Simulation summary

Formula  System  Method  Remark  E_rem, lowest value among the sites found, any ligands sourced from the surface [eV]
bare Pt(111) following oxygen adsorption, 22.5 × 10¹⁴ cm⁻² O added  removal of one surface atom as Pt(g), cell area 0.80 nm²  r²SCAN+rVV10  not checked against measurements; a rebuilt layer, which a real surface needn't reach; an upper bound  5.40
InP (110) surface, bare before adsorption, with 4.1 × 10¹⁴ H atoms/cm² adsorbed  removal of one surface atom as InH3(g), cell area 1.47 nm²  r²SCAN+rVV10  not checked against measurements; an upper bound  5.67
Si(111):H (one H per top Si atom) after 5.2 nm⁻² of the H is displaced by Cl  removal of one surface atom as SiCl(g), cell area 1.15 nm²  rev-vdW-DF2//r²SCAN+rVV10  not checked against measurements; an upper bound  5.73
aminated m-HfO₂(001) (initially 3.8 μ-NH₂ nm⁻² and 3.8 μ-OH nm⁻²) at an adsorbed HCl coverage of 7.6 nm⁻²  removal of one surface atom as HfCl4(g), cell area 1.05 nm²  r²SCAN+rVV10  not checked against measurements; a rebuilt layer, which a real surface needn't reach; an upper bound; the starting surface has a lower form  3.84